Calculated properties

When an O atom (bonded to 2 In and 1 Ga; 2.77 Å from the defect) at an O vacancy (charge +2; the missing O was bonded to 3 In and 1 Zn; nearest metals Zn at 2.1 Å, In at 2.4 Å, In at 2.7 Å, In at 2.8 Å and Ga at 3.2 Å) in non-crystalline In–Ga–Zn oxide with [In]:[Ga]:[Zn] = 4:1:1 is calculated with HSE06 on r2SCAN geometries (remark: such values missed their lab check; a learned potential made the glass; includes a lasting rearrangement of the glass; the sign means little, as η is near 1), the C_Q(¹⁷O) is 4.02 MHz.
We ran scalar-relativistic r2SCAN on an isolated neutral Rb–Pt atom pair (lowest-energy state found, μ > 0 for Pt(δ+) polarity) and found that its dipole moment at R = 1.4 Å is -3.60 D, its dipole moment at R = 1.5 Å is -4.03 D, its dipole moment at R = 1.6 Å is -4.46 D, its dipole moment at R = 1.8 Å is -5.25 D, its dipole moment at R = 2 Å is -5.96 D and its dipole moment at R = 2.2 Å is -6.64 D.
We ran transition-state theory on HSE06-D3(BJ)//r2SCAN+rVV10 with a ωB97M-V cluster correction on the etch step (*O)SiF3 + SF4(g) → *OSF3 + SiF4(g) (SF4 breaking the last Si-O back bond; once the site has reacted with 2 HF) on OH-terminated SiO2(101) (α-cristobalite, single silanols, 4.9 OH nm⁻²) (simulation box with 1.63 nm² in-plane area) (remark: r2SCAN+rVV10 missed its lab check on barriers) and found that its log10 reaction rate (s⁻¹ per free site, from gas, 1 Torr, 25 °C) is -12.0, its log10 reaction rate (s⁻¹ per free site, from gas, 1 Torr, 250 °C) is -7.5, its log10 reaction rate (s⁻¹ per free site, from gas, 1 Torr, 600 °C) is -4.8, its log10(k/s⁻¹) for barrier crossing from the adsorbed state at 25 °C is -7.9, its log10(k/s⁻¹) for barrier crossing from the adsorbed state at 250 °C is -0.3 and its log10(k/s⁻¹) for barrier crossing from the adsorbed state at 600 °C is 3.8.
When the formation of SiHN(C(CH3)(NCH(CH3)2))(CH(CH3)2)* and H* from SiH2N(C(CH3)(NCH(CH3)2))(CH(CH3)2)* on the CoSi2(110) surface terminated by Co and Si atoms is calculated with rev-vdW-DF2 (remark: this method missed its lab check), the E_TS − E_IS, with the adsorbed reactant as initial state is 0.28 eV.
When an O atom (bonded to 3 Ga; 2.59 Å from the defect) at an O vacancy (charge 0; the missing O was bonded to 3 Ga; nearest metals Ga at 1.6 Å, Ga at 1.6 Å, Ga at 2.4 Å, Ga at 3.2 Å and Zn at 3.4 Å) in non-crystalline In–Ga–Zn oxide with [In]:[Ga]:[Zn] = 1:2:1 is calculated with HSE06 on r2SCAN geometries (remark: such values missed their lab check; a learned potential made the glass), the C_Q(¹⁷O) is 5.10 MHz.
When the surface reaction CCCCC(a) → CCC(a) + C2(a) over Ni-terminated Ni2Si(100) (δ phase, axes b < a < c) is calculated with harmonic transition-state theory on r2SCAN+rVV10//rev-vdW-DF2 (remark: the same calculation in rev-vdW-DF2 missed its lab check on barriers; the surface itself rearranges), the 200 °C forward rate constant, log10(k/s⁻¹) is -3.5, the 300 °C forward rate constant, log10(k/s⁻¹) is -0.8, the 400 °C forward rate constant, log10(k/s⁻¹) is 1.2 and the log10 k_b (s⁻¹ per site, unit coverages) at 300 °C is 1.5.
When tungsten on the gallium site with added hydrogen near the interface of a-Al2O3 on a-InGa3Zn2O8 (at a depth of 0.6 Å in amorphous InGa3Zn2O8 from interface 1) is calculated with HISS (remark: one site in one model; one charge is only metastable; the glass itself may hold the carrier; the passivant doesn't stay bonded at the defect; includes a wider rearrangement of the stack; an unsure charge correction; the same calculation in HSE06 missed its lab check), the Fermi level above the amorphous InGa3Zn2O8 VBM at which charge states +4 and +1 have equal formation energy is 4.42 eV.
When a Zn atom (bonded to 4 O; 3.92 Å from the defect) at an O vacancy (charge 0; the missing O was bonded to 1 In and 3 Ga; nearest metals Ga at 1.8 Å, Ga at 2.3 Å, Ga at 2.3 Å, In at 2.4 Å and Ga at 3.6 Å) in amorphous-phase InGaZnO4 is calculated with HSE06 on r2SCAN geometries (remark: such values missed their lab check; a learned potential made the glass; it may ionize in a larger cell), the ⁶⁷Zn quadrupole coupling C_Q (eQV_zz/h) is 45.6 MHz.